gaseous SnMe3(NHtBu), name: (tert-butylamido)trimethyltin by ωB97M-V//ωB97X-D3(BJ) -> ΔE_relax (cation, neutral geometry → cation geometry) -0.58 eV
gaseous Ir(EtCp), name: (ethylcyclopentadienyl)iridium by ωB97M-V//ωB97X-D3(BJ) -> ΔE_relax (cation, neutral geometry → cation geometry) -0.29 eV, ΔE_relax (anion, neutral geometry → anion geometry) -0.12 eV
gaseous TeEt2, name: diethyltellurium by ωB97M-V//ωB97X-D3(BJ) -> ΔE_relax (cation, neutral geometry → cation geometry) -0.03 eV
gaseous MoOCl, name: chlorooxomolybdenum by ωB97M-V//ωB97X-D3(BJ) -> ΔE_relax (cation, neutral geometry → cation geometry) -0.19 eV
gaseous SiPh, name: phenylsilicon by ωB97M-V//ωB97X-D3(BJ) -> ΔE_relax (cation, neutral geometry → cation geometry) -0.19 eV, ΔE_relax (anion, neutral geometry → anion geometry) -0.04 eV
gaseous CFClI, name: chlorofluoroiodomethyl radical by ωB97M-V//ωB97X-D3(BJ) -> ΔE_relax (cation, neutral geometry → cation geometry) -0.80 eV, ΔE_relax (anion, neutral geometry → anion geometry) -1.33 eV
gaseous MoO2(OEt), name: ethoxodioxomolybdenum by ωB97M-V//ωB97X-D3(BJ) -> ΔE_relax (cation, neutral geometry → cation geometry) -0.35 eV, ΔE_relax (anion, neutral geometry → anion geometry) -0.20 eV
gaseous TiCl(NMe2)2, name: chlorobis(dimethylamido)titanium by ωB97M-V//ωB97X-D3(BJ) -> ΔE_relax (cation, neutral geometry → cation geometry) -0.24 eV
gaseous MgClI, name: chloroiodomagnesium by ωB97M-V//ωB97X-D3(BJ) -> ΔE_relax (cation, neutral geometry → cation geometry) -0.24 eV, ΔE_relax (anion, neutral geometry → anion geometry) -0.61 eV
gaseous Mn(EtCp), name: (ethylcyclopentadienyl)manganese by ωB97M-V//ωB97X-D3(BJ) -> ΔE_relax (cation, neutral geometry → cation geometry) -0.25 eV, ΔE_relax (anion, neutral geometry → anion geometry) -0.13 eV
gaseous c-C4F6, name: hexafluorocyclobutene by ωB97M-V//ωB97X-D3(BJ) -> ΔE_relax (cation, neutral geometry → cation geometry) -0.54 eV
gaseous VCl4, name: vanadium tetrachloride by ωB97M-V//ωB97X-D3(BJ) -> ΔE_relax (cation, neutral geometry → cation geometry) -0.24 eV, ΔE_relax (anion, neutral geometry → anion geometry) -0.52 eV
gaseous Mg(SiH3)2, name: bis(silyl)magnesium by ωB97M-V//ωB97X-D3(BJ) -> ΔE_relax (cation, neutral geometry → cation geometry) -0.50 eV, ΔE_relax (anion, neutral geometry → anion geometry) -0.62 eV
gaseous SbEt, name: ethylantimony by ωB97M-V//ωB97X-D3(BJ) -> ΔE_relax (cation, neutral geometry → cation geometry) -0.04 eV, ΔE_relax (anion, neutral geometry → anion geometry) -0.03 eV
gaseous CH2ClBr, name: bromochloromethane by ωB97M-V//ωB97X-D3(BJ) -> ΔE_relax (cation, neutral geometry → cation geometry) -0.35 eV
gaseous MoO2Cl2(OH2), name: aquadichlorodioxomolybdenum by ωB97M-V//ωB97X-D3(BJ) -> ΔE_relax (cation, neutral geometry → cation geometry) -1.08 eV, energy change of the anion on relaxation from the neutral geometry (anion consists of weakly bound fragments) -1.37 eV